We ran r²SCAN+rVV10 on polar orthorhombic (Pca21) HfO2 with Sr on 3.12% of the cation sites and compensating vacancies on 1.56% of the O sites ((111) film at +2% biaxial strain, one quasi-random Hf31SrO63 cell, single domain, axis 1 the long one and 3 along the polarization as counted from fluorite) (remark: not checked against measurements) and found that its substrate-clamped piezoelectric constant d33,f in the out-of-plane direction is -1.23 pm/V.

We ran HSE06 on Al-doped ferroelectric HfO₂ (Pca21, 12.5% cation substitution, 3.12% of O sites vacant for charge compensation) with dopants filling adjacent (001) cation planes one after another (stress-free Hf₂₈Al₄O₆₂ cell, monodomain, 1 = long axis, 3 = polarization direction with fluorite as the nonpolar reference) (remark: not checked against measurements) and found that its effective piezoelectric coefficient d33,f of a clamped film along c is -4.63 pm/V.

We ran PBEsol on Al,Si-codoped polar orthorhombic (Pca2_1) HfO₂ with Al on 12.5% and Si on 6.25% of the cation sites and compensating vacancies on 3.12% of the O sites (zero stress, single Hf₂₆Al₄Si₂O₆₂ SQS, single domain, axis 1 ∥ long axis, axis 3 ∥ P (fluorite reference)) (remark: not checked against measurements) and found that its effective piezoelectric coefficient d33,f of a clamped film along c is -4.55 pm/V.

We ran LDA on wz-GaN with a cation-site Lu concentration of 8.33% (film orientation (0001), +2% biaxial strain, single quasi-random Ga₄₄Lu₄N₄₈ supercell, mono-domain) (remark: the same calculation in r2SCAN+rVV10 missed its lab check) and found that its substrate-clamped piezoelectric constant d33,f in the out-of-plane direction is 4.63 pm/V.

We ran LDA on wurtzite GaN with Sc on 33.3% of the cation sites ((0001) film at -1% biaxial strain, one quasi-random Ga32Sc16N48 cell, single domain) (remark: the same calculation in r2SCAN+rVV10 missed its lab check) and found that its substrate-clamped piezoelectric constant d33,f in the out-of-plane direction is 5.68 pm/V.

When wz-AlN with a cation-site Gd concentration of 16.7% (film orientation (0001), +2% biaxial strain, single quasi-random Al₄₀Gd₈N₄₈ supercell, mono-domain) is calculated with LDA (remark: the same calculation in r2SCAN+rVV10 missed its lab check), the substrate-clamped piezoelectric constant d33,f in the out-of-plane direction is 8.62 pm/V.

When wz-ZnO with a cation-site Mg concentration of 16.7% (film orientation (0001), 0% biaxial strain, single quasi-random Zn₄₀Mg₈O₄₈ supercell, mono-domain) is calculated with LDA (remark: the same calculation in r2SCAN+rVV10 missed its lab check), the substrate-clamped piezoelectric constant d33,f in the out-of-plane direction is 6.14 pm/V.

We ran LDA on wurtzite GaN co-doped with Zn (16.7% of cation sites) and Si (16.7% of cation sites) (film orientation (0001), -2% biaxial strain, single quasi-random Ga₃₂Zn₈Si₈N₄₈ supercell, mono-domain) (remark: the same calculation in r2SCAN+rVV10 missed its lab check) and found that its substrate-clamped piezoelectric constant d33,f in the out-of-plane direction is 1.28 pm/V.

We ran PBEsol on wz-GaN with a cation-site In concentration of 16.7% (film orientation (0001), -3% biaxial strain, single quasi-random Ga₄₀In₈N₄₈ supercell, mono-domain) (remark: the same calculation in r2SCAN+rVV10 missed its lab check) and found that its substrate-clamped piezoelectric constant d33,f in the out-of-plane direction is 1.26 pm/V.

When wurtzite AlN with Zn on 16.7% of the cation sites and Si on 16.7% of the cation sites ((0001) film at 0% biaxial strain, one quasi-random Al32Zn8Si8N48 cell, single domain) is calculated with PBEsol (remark: the same calculation in r2SCAN+rVV10 missed its lab check), the substrate-clamped piezoelectric constant d33,f in the out-of-plane direction is 3.49 pm/V.

We ran PBEsol on polar orthorhombic (Pca21) Hf₀.₅Zr₀.₅O₂ with Al on 6.25% of the cation sites and compensating vacancies on 1.56% of the O sites (coherently strained (111) film, +1% biaxial, disorder represented by one Hf₁₅Zr₁₅Al₂O₆₃ quasirandom cell, single ferroelectric domain, 1-axis long, 3-axis parallel to the fluorite-referenced polarization) (remark: not checked against measurements) and found that its substrate-clamped piezoelectric constant d33,f in the out-of-plane direction is -1.79 pm/V.

When polar orthorhombic (Pca21) Hf₀.₅Zr₀.₅O₂ with Sr on 3.12% of the cation sites and compensating vacancies on 1.56% of the O sites (coherently strained (111) film, +2% biaxial, disorder represented by one Zr₁₆Hf₁₅SrO₆₃ quasirandom cell, single ferroelectric domain, 1-axis long, 3-axis parallel to the fluorite-referenced polarization) is calculated with r2SCAN (remark: not checked against measurements), the substrate-clamped piezoelectric constant d33,f in the out-of-plane direction is -1.46 pm/V.

When polar orthorhombic (Pca21) Hf₀.₅Zr₀.₅O₂ with Mg on 3.12% of the cation sites and compensating vacancies on 1.56% of the O sites (coherently strained (001) film, -3% biaxial, disorder represented by one Zr₁₆Hf₁₅MgO₆₃ quasirandom cell, single ferroelectric domain, 1-axis long, 3-axis parallel to the fluorite-referenced polarization) is calculated with PBEsol (remark: not checked against measurements; functionals disagree widely), the substrate-clamped piezoelectric constant d33,f in the out-of-plane direction is -0.46 pm/V.

When wz-AlN with a cation-site Sc concentration of 8.33% (film orientation (0001), -1% biaxial strain, single quasi-random Al₄₄Sc₄N₄₈ supercell, mono-domain) is calculated with PBEsol (remark: not checked against measurements), the substrate-clamped piezoelectric constant d33,f in the out-of-plane direction is 4.80 pm/V.

We ran HSE06 on polar orthorhombic (Pca21) Hf0.5Zr0.5O2 with Si on 6.25% of the cation sites and uncompensated vacancies on 1.56% of the O sites (stress-free, one quasi-random Hf15Zr15Si2O63 cell, single domain, axis 1 the long one and 3 along the polarization as counted from fluorite) (remark: not checked against measurements; the polar phase is strongly distorted) and found that its effective piezoelectric coefficient d33,f of a clamped film along c is -15.24 pm/V.

We ran r²SCAN+rVV10 on the polar Pca2₁ phase of ZrO₂ with 6.25 cat.% Si (coherently strained (111) film, +1% biaxial, disorder represented by one Zr₃₀Si₂O₆₄ quasirandom cell, single ferroelectric domain, 1-axis long, 3-axis parallel to the fluorite-referenced polarization) (remark: not checked against measurements; the polar phase is strongly distorted) and found that its substrate-clamped piezoelectric constant d33,f in the out-of-plane direction is 0.41 pm/V.

When Y/Ta co-substituted Pca2₁ ZrO₂ (Y on 6.25% of cation sites, Ta on 6.25% of cation sites) (coherently strained (001) film, 0% biaxial, disorder represented by one Zr₂₈Y₂Ta₂O₆₄ quasirandom cell, single ferroelectric domain, 1-axis long, 3-axis parallel to the fluorite-referenced polarization) is calculated with r2SCAN (remark: not checked against measurements), the substrate-clamped piezoelectric constant d33,f in the out-of-plane direction is -4.12 pm/V.

When the polar Pca2₁ phase of ZrO₂ with 6.25 cat.% Ti (coherently strained (111) film, -3% biaxial, disorder represented by one Zr₃₀Ti₂O₆₄ quasirandom cell, single ferroelectric domain, 1-axis long, 3-axis parallel to the fluorite-referenced polarization) is calculated with LDA (remark: not checked against measurements), the substrate-clamped piezoelectric constant d33,f in the out-of-plane direction is -3.50 pm/V.

We ran LDA on wurtzite AlN co-doped with Ca (16.7% of cation sites) and Si (16.7% of cation sites) (film orientation (0001), -2% biaxial strain, single quasi-random Al₃₂Ca₈Si₈N₄₈ supercell, mono-domain) (remark: the same calculation in r2SCAN+rVV10 missed its lab check; functionals disagree widely) and found that its substrate-clamped piezoelectric constant d33,f in the out-of-plane direction is 2.92 pm/V.

When polar orthorhombic HfO₂ (space group Pca2₁) (monodomain (101) film at a biaxial strain of +1%, Voigt axes set with 1 on the long axis and 3 on the polarization vector counted from the fluorite structure) is calculated with PBEsol (remark: not checked against measurements), the substrate-clamped piezoelectric constant d33,f in the out-of-plane direction is -2.88 pm/V.

We ran r2SCAN on polar orthorhombic (Pca21) ZrO2 with Mo on 12.5% of the cation sites and compensating vacancies on 6.25% of the cation sites (stress-free, one quasi-random Zr26Mo4O64 cell, single domain, axis 1 the long one and 3 along the polarization as counted from fluorite) (remark: not checked against measurements; functionals disagree widely) and found that its effective piezoelectric coefficient d33,f of a clamped film along c is -3.79 pm/V.

We ran r²SCAN+rVV10 on wurtzite AlN co-doped with Ca (8.33% of cation sites) and Hf (8.33% of cation sites) (film orientation (0001), +1% biaxial strain, single quasi-random Al₄₀Ca₄Hf₄N₄₈ supercell, mono-domain) (remark: this method missed its lab check) and found that its substrate-clamped piezoelectric constant d33,f in the out-of-plane direction is 7.41 pm/V.

We ran PBEsol on wurtzite BeO with Mg on 41.7% of the cation sites (stress-free, one quasi-random Be28Mg20O48 cell, single domain) (remark: not checked against measurements) and found that its effective piezoelectric coefficient d33,f of a clamped film along c is 9.36 pm/V.

When polar orthorhombic (Pca21) ZrO₂ with Ba on 6.25% of the cation sites and compensating vacancies on 3.12% of the O sites (coherently strained (001) film, +2% biaxial, disorder represented by one Zr₃₀Ba₂O₆₂ quasirandom cell, single ferroelectric domain, 1-axis long, 3-axis parallel to the fluorite-referenced polarization) is calculated with LDA (remark: not checked against measurements), the substrate-clamped piezoelectric constant d33,f in the out-of-plane direction is -8.50 pm/V.

When the polar Pca2₁ phase of ZrO₂ with 6.25 cat.% Ge (coherently strained (111) film, 0% biaxial, disorder represented by one Zr₃₀Ge₂O₆₄ quasirandom cell, single ferroelectric domain, 1-axis long, 3-axis parallel to the fluorite-referenced polarization) is calculated with r2SCAN (remark: not checked against measurements), the substrate-clamped piezoelectric constant d33,f in the out-of-plane direction is -4.23 pm/V.

When polar orthorhombic (Pca21) HfO₂ with Ba on 3.12% of the cation sites and compensating vacancies on 1.56% of the O sites (coherently strained (001) film, -3% biaxial, disorder represented by one Hf₃₁BaO₆₃ quasirandom cell, single ferroelectric domain, 1-axis long, 3-axis parallel to the fluorite-referenced polarization) is calculated with LDA (remark: not checked against measurements; functionals disagree widely), the substrate-clamped piezoelectric constant d33,f in the out-of-plane direction is -1.94 pm/V.

When polar orthorhombic (Pca21) HfO₂ with Al on 6.25% of the cation sites and compensating vacancies on 1.56% of the O sites (coherently strained (111) film, +1% biaxial, disorder represented by one Hf₃₀Al₂O₆₃ quasirandom cell, single ferroelectric domain, 1-axis long, 3-axis parallel to the fluorite-referenced polarization) is calculated with r²SCAN+rVV10 (remark: not checked against measurements), the substrate-clamped piezoelectric constant d33,f in the out-of-plane direction is -1.97 pm/V.

We ran r²SCAN+rVV10 on wz-AlN with a cation-site Gd concentration of 33.3% (film orientation (0001), +1% biaxial strain, single quasi-random Al₃₂Gd₁₆N₄₈ supercell, mono-domain) (remark: this method missed its lab check) and found that its substrate-clamped piezoelectric constant d33,f in the out-of-plane direction is 8.70 pm/V.

We ran r²SCAN+rVV10 on polar orthorhombic (Pca21) Hf₀.₅Zr₀.₅O₂ with La on 6.25% of the cation sites and compensating vacancies on 1.56% of the O sites (coherently strained (111) film, 0% biaxial, disorder represented by one Hf₁₅Zr₁₅La₂O₆₃ quasirandom cell, single ferroelectric domain, 1-axis long, 3-axis parallel to the fluorite-referenced polarization) (remark: not checked against measurements) and found that its substrate-clamped piezoelectric constant d33,f in the out-of-plane direction is -3.55 pm/V.

When polar orthorhombic (Pca21) ZrO₂ with La on 6.25% of the cation sites and compensating vacancies on 1.56% of the O sites (coherently strained (111) film, -2% biaxial, disorder represented by one Zr₃₀La₂O₆₃ quasirandom cell, single ferroelectric domain, 1-axis long, 3-axis parallel to the fluorite-referenced polarization) is calculated with r2SCAN (remark: not checked against measurements), the substrate-clamped piezoelectric constant d33,f in the out-of-plane direction is -6.74 pm/V.

We ran PBEsol on wz-Al₀.₆₇Sc₀.₃₃N with a cation-site Y concentration of 16.7% (film orientation (0001), +1% biaxial strain, single quasi-random Al₂₄Sc₁₆Y₈N₄₈ supercell, mono-domain) (remark: the same calculation in r2SCAN+rVV10 missed its lab check) and found that its substrate-clamped piezoelectric constant d33,f in the out-of-plane direction is 26.32 pm/V.

We ran r²SCAN+rVV10 on wz-Al₀.₆₇Sc₀.₃₃N with a cation-site Ga concentration of 8.33% (film orientation (0001), -3% biaxial strain, single quasi-random Al₂₈Sc₁₆Ga₄N₄₈ supercell, mono-domain) (remark: this method missed its lab check) and found that its substrate-clamped piezoelectric constant d33,f in the out-of-plane direction is 4.80 pm/V.